1. MgSi₂B₁₂ [Pnma], antimony on the silicon site (Sb_Si), 4c lattice site at (0.42, 0.25, 0.1) in reduced coordinates: DD-RSH-CAM (remark: further charges may be stable) charge-state transition level (+1/0) referenced to the VBM 2.65 eV, charge-state transition level (+1/0) under the CBM 0.09 eV
2. YSc₅N₆ [C2/m], native scandium interstitial (Scᵢ): hybrid DFT (HSE06) (remark: further charges may be stable) charge-state transition level (+3/+2) referenced to the VBM 0.95 eV, charge-state transition level (+3/+2) under the CBM 0.00 eV, charge-state transition level (+2/+1) referenced to the VBM 0.95 eV, charge-state transition level (+2/+1) under the CBM 0.00 eV, charge-state transition level (+1/0) referenced to the VBM 0.95 eV, charge-state transition level (+1/0) under the CBM 0.00 eV
3. orthorhombic zirconium tungstate phosphate, native zirconium interstitial (Zrᵢ): DD-RSH-CAM charge-state transition level (+4/+3) referenced to the VBM 4.51 eV, charge-state transition level (+4/+3) under the CBM 3.07 eV, charge-state transition level (+3/+2) referenced to the VBM 5.19 eV, charge-state transition level (+3/+2) under the CBM 2.38 eV
4. Ba₃Sc₄O₉ [R3̄m], lanthanum on the barium site (La_Ba), 6c lattice site at (0, 0, 0.42) in reduced coordinates: r2SCAN with HSE06 band edges charge-state transition level (+1/0) referenced to the VBM 4.02 eV, charge-state transition level (+1/0) under the CBM 0.93 eV, charge-state transition level (0/-1) referenced to the VBM 4.84 eV, charge-state transition level (0/-1) under the CBM 0.11 eV
5. ZnSe (zinc(II) selenide), iron on the zinc site (Fe_Zn): DD-RSH-CAM charge-state transition level (+1/0) referenced to the VBM 0.61 eV, charge-state transition level (+1/0) under the CBM 2.44 eV [measured: ZnSe (F-43m): defect level above the valence band = 1.25 eV (for Fe, single donor (0/+)), defect level above the valence band = 1.25 eV (for Fe, donor (0/+), substitutional on cation site)]
6. cubic scandium(III) oxide, complex of silicon on the scandium site and a missing scandium atom (Si_Sc–v_Sc): DFT (r2SCAN) (remark: the host may rearrange around Si_Sc–v_Sc(+1)) charge-state transition level (+1/-2) referenced to the VBM 0.99 eV
7. Li₂PdO₂ [Immm], nitrogen on the oxygen site (N_O): r2SCAN with HSE06 band edges charge-state transition level (+1/0) referenced to the VBM 0.66 eV, charge-state transition level (+1/0) under the CBM 2.54 eV, charge-state transition level (0/-1) referenced to the VBM 2.16 eV, charge-state transition level (0/-1) under the CBM 1.04 eV
8. In₇AlP₈ [F4̄3m], phosphorus-on-aluminum antisite (P_Al): r2SCAN+rVV10 with HSE06 band edges charge-state transition level (+2/+1) referenced to the VBM 0.72 eV, charge-state transition level (+2/+1) under the CBM 0.97 eV, charge-state transition level (+1/0) referenced to the VBM 0.95 eV, charge-state transition level (+1/0) under the CBM 0.74 eV, charge-state transition level (0/-1) referenced to the VBM 1.61 eV, charge-state transition level (0/-1) under the CBM 0.08 eV